First-principles data

With DFT-r2SCAN, we obtain for a Zn atom (bonded to 4 O; 3.89 Å from the defect) at interstitial H (charge -1; as H on metal; nearest metals Ga at 1.5 Å, Zn at 2.4 Å, Ga at 2.5 Å, Ga at 2.9 Å and Ga at 3.3 Å) in amorphous gallium-zinc oxide (2:1 Ga:Zn) (remark: such values missed their lab check; a learned potential made the glass; usually not the lowest form at this charge) a C_Q(⁶⁷Zn) of 23.3 MHz and an asymmetry ηQ of the quadrupole coupling tensor of 0.50.

With LAK on r2SCAN geometries, we obtain for a Zn atom (bonded to 4 O; 3.80 Å from the defect) at interstitial H (charge -1; as a hydroxyl; nearest metals Zn at 2.3 Å, Zn at 2.4 Å, Zn at 2.5 Å, In at 2.9 Å and Zn at 2.9 Å) in amorphous In-Ga-Zn oxide (In:Ga:Zn = 5:1:6) (remark: such values missed their lab check; a learned potential made the glass; it may ionize in a larger cell; metals trap two of the electrons, and in HSE06 such forms are almost never as stable as charge +1; includes a lasting rearrangement of the glass) a C_Q(⁶⁷Zn) of 15.6 MHz.

Calculations on a Zn atom (bonded to 4 O at 1.94 to 1.97 Å) in amorphous In-Ga-Zn oxide (In:Ga:Zn = 1:1:2) (defect-free, quenched sample 7) with DFT-r2SCAN (remark: such values missed their lab check; a learned potential made the glass; the sign means little, as η is near 1) yield a C_Q(⁶⁷Zn) of 15.9 MHz and an asymmetry ηQ of the quadrupole coupling tensor of 0.95.

Calculations on a Zn atom (neighbours O at 1.85, 1.94, 2.02 and 2.04 Å; nearest metal Zn at 2.84 Å; 2.36 Å from the defect) at an O vacancy (charge +2; the missing O was bonded to 1 In, 1 Ga and 2 Zn; nearest metals Ga at 2.1 Å, Zn at 2.4 Å, In at 2.6 Å, Zn at 2.8 Å and In at 3.1 Å) in amorphous In-Ga-Zn oxide (In:Ga:Zn = 2:1:2) with HSE06 on r2SCAN geometries (remark: such values missed their lab check; a learned potential made the glass; includes a lasting rearrangement of the glass) yield a C_Q(⁶⁷Zn) of -30.8 MHz and an asymmetry ηQ of the quadrupole coupling tensor of 0.66.

Calculations on a Zn atom (bonded to 4 O; 3.94 Å from the defect) at an O vacancy holding two H (charge 0; as two H on metals; the missing O was bonded to 4 Zn; nearest metals Zn at 1.7 Å, Zn at 2.0 Å, Zn at 2.1 Å, Zn at 2.6 Å and In at 3.1 Å) in amorphous indium-zinc oxide (1:5 In:Zn) with LAK on r2SCAN geometries (remark: such values missed their lab check; a learned potential made the glass) yield a C_Q(⁶⁷Zn) of -16.5 MHz.

Calculations on a Zn atom (neighbours O at 1.97, 2.04 and 2.04 Å; H at 1.58 Å; nearest metal Zn at 2.76 Å; 1.58 Å from the defect) at an O vacancy holding one H (charge -1; as H on metal; the missing O was bonded to 1 In and 2 Zn; nearest metals Zn at 1.8 Å, In at 2.4 Å, Zn at 2.4 Å, In at 3.4 Å and Zn at 3.7 Å) in amorphous indium-zinc oxide (1:1 In:Zn) with LAK on r2SCAN geometries (remark: such values missed their lab check; a learned potential made the glass; it may ionize in a larger cell; metals trap two of the electrons, and in HSE06 such forms are almost never as stable as charge +1) yield a C_Q(⁶⁷Zn) of -23.7 MHz and an asymmetry ηQ of the quadrupole coupling tensor of 0.08.

With LAK on r2SCAN geometries, we obtain for a Zn atom (bonded to 4 O; 3.73 Å from the defect) (the lower in coupling of 2 such) at an O vacancy (charge 0; the missing O was bonded to 1 In, 1 Ga and 2 Zn; nearest metals Zn at 1.6 Å, Zn at 1.7 Å, In at 2.2 Å, Ga at 2.4 Å and Zn at 2.8 Å) in amorphous In-Ga-Zn oxide (In:Ga:Zn = 1:3:6) (remark: such values missed their lab check; a learned potential made the glass) a C_Q(⁶⁷Zn) of 20.4 MHz.

Calculations on a Zn atom (bonded to 4 O; 3.76 Å from the defect) at an O vacancy (charge +2; the missing O was bonded to 2 In and 2 Zn; nearest metals Zn at 2.2 Å, In at 2.5 Å, Zn at 2.6 Å, In at 2.6 Å and Zn at 3.3 Å) in amorphous indium-zinc oxide (1:2 In:Zn) with HSE06 on r2SCAN geometries (remark: such values missed their lab check; a learned potential made the glass) yield a C_Q(⁶⁷Zn) of 16.9 MHz.

Calculations on a Zn atom (bonded to 5 O; to 4 O without the defect; 3.92 Å from the defect) at an O vacancy holding one H (charge +1; as H on metal; the missing O was bonded to 1 In, 1 Ga and 1 Zn; nearest metals Zn at 1.8 Å, In at 2.0 Å, Ga at 2.5 Å, Ga at 3.3 Å and In at 3.7 Å) in amorphous InGaZnO4 quenched at 3 K/ps with DFT-r2SCAN (remark: such values missed their lab check; a learned potential made the glass; the sign means little, as η is near 1) yield a C_Q(⁶⁷Zn) of 6.4 MHz and an asymmetry ηQ of the quadrupole coupling tensor of 0.98.

With DFT-r2SCAN, we obtain for a Zn atom (bonded to 4 O; 2.44 Å from the defect) at an O vacancy holding one H (charge -1; as H on metal; the missing O was bonded to 1 Ga and 3 Zn; nearest metals Zn at 1.7 Å, Ga at 1.7 Å, Zn at 1.8 Å, Zn at 2.1 Å and Zn at 3.7 Å) in amorphous gallium-zinc oxide (1:1 Ga:Zn) (remark: such values missed their lab check; a learned potential made the glass; it may ionize in a larger cell; metals trap two of the electrons) a C_Q(⁶⁷Zn) of 10.7 MHz and an asymmetry ηQ of the quadrupole coupling tensor of 0.68.

Calculations on a Zn atom (bonded to 5 O; 3.97 Å from the defect) at an O vacancy (charge 0; the missing O was bonded to 3 Ga; nearest metals Ga at 1.4 Å, Ga at 1.7 Å, Ga at 2.4 Å, Zn at 3.4 Å and Zn at 3.7 Å) in amorphous gallium-zinc oxide (1:2 Ga:Zn) with HSE06 on r2SCAN geometries (remark: such values missed their lab check; a learned potential made the glass; includes a lasting rearrangement of the glass) yield a C_Q(⁶⁷Zn) of 29.1 MHz.

With HSE06 on r2SCAN geometries, we obtain for a Zn atom (bonded to 4 O; 3.42 Å from the defect) at an O vacancy holding one H (charge -1; as H on metal; the missing O was bonded to 2 In and 2 Zn; nearest metals Zn at 1.9 Å, In at 1.9 Å, Zn at 2.1 Å, In at 2.4 Å and Zn at 2.7 Å) in amorphous indium-zinc oxide (1:3 In:Zn) (remark: such values missed their lab check; a learned potential made the glass; it may ionize in a larger cell; metals trap two of the electrons, and in HSE06 such forms are almost never as stable as charge +1) a C_Q(⁶⁷Zn) of 16.8 MHz.

Calculations on a Zn atom (bonded to 4 O; 2.46 Å from the defect) at interstitial H (charge +1; as a hydroxyl; nearest metals Zn at 2.3 Å, Zn at 2.5 Å, Zn at 2.5 Å, Zn at 2.6 Å and Zn at 2.7 Å) in amorphous gallium-zinc oxide (1:5 Ga:Zn) with LAK on r2SCAN geometries (remark: such values missed their lab check; a learned potential made the glass) yield a C_Q(⁶⁷Zn) of -26.6 MHz.

Calculations on a Zn atom (bonded to 4 O at 1.97 to 2.05 Å) in amorphous indium-zinc oxide (2:1 In:Zn) (sample 4, generated by quenching, no defect introduced) with DFT-r2SCAN (remark: such values missed their lab check; a learned potential made the glass; the sign means little, as η is near 1) yield a C_Q(⁶⁷Zn) of 13.8 MHz and an asymmetry ηQ of the quadrupole coupling tensor of 0.96.

With DFT-r2SCAN, we obtain for a Zn atom (bonded to 4 O; 3.58 Å from the defect) at an O vacancy holding one H (charge +1; as H on metal; the missing O was bonded to 1 Ga and 3 Zn; nearest metals Zn at 1.8 Å, Zn at 2.0 Å, Zn at 2.3 Å, Ga at 2.9 Å and Zn at 3.4 Å) in amorphous oxide with a metal composition of In:Ga:Zn = 2:1:3 (remark: such values missed their lab check; a learned potential made the glass) a C_Q(⁶⁷Zn) of 19.2 MHz and an asymmetry ηQ of the quadrupole coupling tensor of 0.82.

With DFT-r2SCAN, we obtain for a Zn atom (bonded to 5 O at 1.99 to 2.27 Å) in amorphous In-Ga-Zn oxide (In:Ga:Zn = 3:2:1) (defect-free, quenched sample 3) (remark: such values missed their lab check; a learned potential made the glass) a C_Q(⁶⁷Zn) of 7.8 MHz and an asymmetry ηQ of the quadrupole coupling tensor of 0.81.

Calculations on a Zn atom (neighbours O at 1.94, 2.00, 2.09 and 2.20 Å; H at 1.81 Å; nearest metal Zn at 2.82 Å; 1.81 Å from the defect) at interstitial H (charge -1; as H on metal; nearest metals Zn at 1.8 Å, Ga at 1.8 Å, Zn at 2.2 Å, Zn at 2.5 Å and Zn at 2.7 Å) in amorphous oxide with a metal composition of In:Ga:Zn = 1:1:4 with LAK on r2SCAN geometries (remark: such values missed their lab check; a learned potential made the glass; usually not the lowest form at this charge) yield a C_Q(⁶⁷Zn) of 25.7 MHz and an asymmetry ηQ of the quadrupole coupling tensor of 0.53.